NbAl3 (niobium trialuminide) (I4/mmm), D022 structure, in hydrostatic tension / r²SCAN / d_min(Nb–Al) at peak stress (neighbor pairs of the unstrained lattice): 3.12 Å / length of the longest original Nb–Al bond at the stress maximum: 3.35 Å / min. Al-Al distance at max. stress (neighbors defined at zero strain): 3.12 Å / max. Al-Al interatomic distance at max. stress (zero-strain neighbor list): 3.35 Å